[PBEsol (partly with r2SCAN force constants) + T-matrix and Boltzmann transport] 4H-SiC (space group P63mc), La on C's site, 4H polytype, hexagonal (h) C site, charge -1, La relaxed off the site, no free-carrier scattering, averaged over directions (remark: the same calculation in r2SCAN missed its lab check on dopants that give free carriers; the defect's scattering is probably a little low; rough, as it's largely extrapolated to long waves; from a small supercell, whose images affect the defect strongly): lattice part of the thermal conductivity at 300 K with 1 × 10²¹ defects per cm³ = 32.3 W/m·K
[r2SCAN + T-matrix and Boltzmann transport] wurtzite aluminium nitride, Sr atom occupying an Al lattice site, net charge -1 per defect, number density 1 x 10^20/cm^3, scattering by free charge carriers excluded (remark: this method missed its lab check on dopants that give free carriers; the defect's scattering is probably a little low): phonon thermal conductivity normal to the c-axis at 300 K = 115 W/m·K, lattice thermal conductivity along the c axis at 300 K = 115 W/m·K
[r2SCAN + T-matrix and Boltzmann transport] bixbyite In2O3 (space group Ia-3), Be on In's site, C2-symmetric In site, charge -1, Be relaxed off the site, no free-carrier scattering, 1e20 defects/cm³ (remark: this method missed its lab check on dopants that give free carriers): κL (300 K, defect mass perturbation only) = 12.8 W/m·K
[r2SCAN + T-matrix and Boltzmann transport] alpha-germanium, interstitial H atom, net charge -1 per defect, number density 1 x 10^20/cm^3, scattering by free charge carriers excluded (remark: this method missed its lab check on dopants that give free carriers): phonon thermal conductivity at 300 K including only the defect's force-constant perturbation and not its mass = 44.4 W/m·K
[PBEsol (partly with r2SCAN force constants) + T-matrix and Boltzmann transport] B4 zinc monoxide, Se atom occupying an O lattice site, direction-averaged, at a neutral defect density of 1e20 cm^-3 (remark: the same calculation in r2SCAN missed its lab check): lattice thermal conductivity (T = 300 K, boundary mean free path Λb = 20 nm) = 8.68 W/m·K, lattice thermal conductivity (T = 300 K, boundary mean free path Λb = 100 nm) = 15.1 W/m·K, lattice thermal conductivity (T = 300 K, boundary mean free path Λb = 1000 nm) = 22.2 W/m·K
[r2SCAN + T-matrix and Boltzmann transport] zinc-blende AlP (space group F-43m), As on Al's site, charge +2, no free-carrier scattering, 1e20 defects/cm³ (remark: this method missed its lab check on dopants that give free carriers; the defect's scattering is probably a little low): lattice thermal conductivity at 300 K with defect scattering from force-constant changes only = 82.4 W/m·K
[r2SCAN + T-matrix and Boltzmann transport] wurtzite gallium mononitride, Sn atom occupying a Ga lattice site, charge state +1, free-carrier scattering neglected, defect concentration 1 × 10²⁰ cm⁻³, directionally averaged (remark: this method missed its lab check on dopants that give free carriers; the defect's scattering is probably a little low): lattice thermal conductivity (T = 300 K, boundary mean free path Λb = 20 nm) = 18.3 W/m·K, lattice thermal conductivity (T = 300 K, boundary mean free path Λb = 100 nm) = 45.0 W/m·K, lattice thermal conductivity (T = 300 K, boundary mean free path Λb = 1000 nm) = 93.7 W/m·K
[PBEsol (partly with r2SCAN force constants) + T-matrix and Boltzmann transport] ZB gallium monoarsenide, O atom occupying an As lattice site, uncharged, unpaired electrons: 1, O shifted off its ideal site, 1E20 defects per cm³ (remark: the same calculation in r2SCAN missed its lab check; leaves out scattering by the defect's spin or reorientation; rough, as it relaxed to another structure than r2SCAN's; that move may be an artifact of one k-point): κL (300 K, defect mass perturbation only) = 31.6 W/m·K, lattice thermal conductivity at 300 K with defect scattering from force-constant changes only = 21.6 W/m·K
[HSE06 (partly with r2SCAN force constants) + T-matrix and Boltzmann transport] zinc-blende boron monophosphide, Co atom occupying a B lattice site, q = +1, 1 unpaired spin, without phonon-carrier scattering (remark: the same calculation in r2SCAN missed its lab check on dopants that give free carriers; leaves out scattering by the defect's spin or reorientation; rough, as it's largely extrapolated to long waves; rough, as its spin state depends on the k-points): lattice part of the thermal conductivity at 300 K with 1 × 10²¹ defects per cm³ = 26.1 W/m·K
[r2SCAN + T-matrix and Boltzmann transport] diamond (carbon), substitutional F dopant, 1 × 10^20 defects per cm^3, each with charge -1 and 2 unpaired electrons, no phonon scattering by free carriers (remark: this method missed its lab check on dopants that give free carriers; leaves out scattering by the defect's spin or reorientation): lattice thermal conductivity (T = 300 K, boundary mean free path Λb = 20 nm) = 61.5 W/m·K, lattice thermal conductivity (T = 300 K, boundary mean free path Λb = 100 nm) = 159 W/m·K, lattice thermal conductivity (T = 300 K, boundary mean free path Λb = 1000 nm) = 300 W/m·K
[HSE06 (partly with r2SCAN force constants) + T-matrix and Boltzmann transport] ZnInGaO4 (space group R3m), Fe on Ga's site, ordered model, neutral, 5 unpaired electrons, 1e20 defects/cm³ (remark: the same calculation in r2SCAN missed its lab check; leaves out scattering by the defect's spin or reorientation; the real, disordered material conducts heat much less well): phonon thermal conductivity normal to the c-axis at 300 K = 28.1 W/m·K, lattice thermal conductivity along the c axis at 300 K = 19.6 W/m·K
[r2SCAN + T-matrix and Boltzmann transport] α-aluminium oxide (space group No. 167), Si atom occupying an Al lattice site, charge state +1, free-carrier scattering neglected, defect concentration 1 × 10²⁰ cm⁻³, directionally averaged (remark: this method missed its lab check on dopants that give free carriers; the defect's scattering is probably a little low): lattice thermal conductivity at 300 K with defect scattering from force-constant changes only = 38.1 W/m·K
[HSE06 (partly with r2SCAN force constants) + T-matrix and Boltzmann transport] monoclinic hafnium dioxide (space group No. 14), P atom occupying an O lattice site, threefold-coordinated O site, charge state +5, P relaxed off-site into an interstitial–vacancy-like configuration, free-carrier scattering neglected, defect concentration 1×10²⁰ cm⁻³, directionally averaged (remark: the same calculation in r2SCAN missed its lab check on dopants that give free carriers; the defect's scattering is probably a little low; the host's anharmonic force constants fit less well than usual): lattice thermal conductivity at 300 K with defect scattering from force-constant changes only = 8.87 W/m·K
[PBEsol (partly with r2SCAN force constants) + T-matrix and Boltzmann transport] cubic boron monoarsenide, Cr atom occupying a B lattice site, defect conc. 1E20/cm³, zero charge, 3 unpaired e⁻ (remark: the same calculation in r2SCAN missed its lab check; leaves out scattering by the defect's spin or reorientation; from a small supercell, whose images affect the defect strongly; rough, as an atom is too loosely held to be harmonic): lattice thermal conductivity (T = 300 K, boundary mean free path Λb = 20 nm) = 15.9 W/m·K, lattice thermal conductivity (T = 300 K, boundary mean free path Λb = 100 nm) = 35.3 W/m·K, lattice thermal conductivity (T = 300 K, boundary mean free path Λb = 1000 nm) = 53.2 W/m·K
[PBEsol (partly with r2SCAN force constants) + T-matrix and Boltzmann transport] cassiterite (tin(IV) oxide), In atom occupying a Sn lattice site, charge state -1, free-carrier scattering neglected, defect concentration 1 × 10²⁰ cm⁻³, directionally averaged (remark: the same calculation in r2SCAN missed its lab check on dopants that give free carriers): κL (300 K, defect mass perturbation only) = 38.3 W/m·K
[HSE06 (partly with r2SCAN force constants) + T-matrix and Boltzmann transport] monoclinic ZrO2 (space group P21/c), C on Zr's site, neutral, C relaxed off the site, like an interstitial beside a vacancy, averaged over directions (remark: the same calculation in r2SCAN missed its lab check; the host's anharmonic force constants fit less well than usual): lattice thermal conductivity (LTC) with 1 × 10^17 defects/cm^3 at T = 300 K = 11.1 W/m·K, lattice component of the thermal conductivity at 300 K with 1 × 10¹⁸ defects per cm³ = 11.0 W/m·K, 300 K lattice thermal conductivity at a defect density of 1E19 cm-3 = 10.7 W/m·K, lattice heat conductivity for 1 × 10²⁰ defects per cubic centimetre at 300 K = 8.42 W/m·K, lattice part of the thermal conductivity at 300 K with 1 × 10²¹ defects per cm³ = 4.21 W/m·K